Simulation summary

Calculations on the (11-20) surface of Mg4PtPdGe2 (P-6m2) (10.9 Å film) with DFT-PBEsol yield a surface energy of 0.99 J/m². With DFT-r2SCAN, we obtain for AuCuSi (F-43m) a formation energy of 0.03 eV per atom. Calculations on Ti2Ga3(100) (P4/m) (9.3 Å thick film) with r2SCAN+SOC yield a density of states within about 0.2 eV of the Fermi level of 0.590 states/eV per atom. Calculations on Al substituting for Zn (5-fold site) in CaPdZn2Ge (C2) (1 in 10) with BLYP yield a density of states within about 0.4 eV of the Fermi level of 0.464 states/eV per atom. With MACE-MPA-0 (machine-learned potential), we obtain for NaCuC2(110) (P4/mmm) (13.1 Å thick film) a surface energy of 0.37 J/m². Calculations on In2CuAu3Sn3(11-20) (P3m1) (9.2 Å thick film) with DFT-HSE06 (remark: doubtful) yield a density of states within about 0.2 eV of the Fermi level of 0.277 states/eV per atom. Calculations on Cu2NiGeS4 (Fmm2) with optPBE-vdW yield a density of states within about 0.4 eV of the Fermi level of 0.643 states/eV per atom and a spin polarisation near the Fermi level of -11.64 %. Calculations on a neutral Al interstitial in CoPt2Al4 (R-3m) (28-atom cell) with rVV10 yield a density of states within about 0.4 eV of the Fermi level of 0.340 states/eV per atom, a spin polarisation near the Fermi level of 2.26 %, a net spin moment of the cell of 0.772 μB and a largest spin moment on one atom of 0.646 μB. With DFT-r2SCAN, we obtain for the (100) surface of ScZr2Au6 (C2/m) (4.3 Å film) a density of states within about 0.2 eV of the Fermi level of 0.725 states/eV per atom. With DFT (LDA), we obtain for a neutral copper vacancy (V_Cu) (14-fold site) in Cu3ZnAl2 (Imma) (24-atom supercell, referenced to the pure elements) (remark: doubtful: it includes the strain energy of another functional's geometry) a formation energy of 0.56 eV. Calculations on a neutral Ga-on-Ca antisite in Ca2ZnGa7 (P-4m2) (30-atom cell) with HISS yield a density of states within about 0.4 eV of the Fermi level of 0.199 states/eV per atom. With DFT-HSE06, we obtain for oxygen-site phosphorus (P_O) (5-fold site) in BaO3 (Aea2) (dopant: P, 8.33%) a calculated widest gap near the Fermi level of 1.955 eV, a calculated gap between filled and empty levels of 1.955 eV, a net spin moment of the cell of 1 μB and a largest spin moment on one atom of 0.116 μB.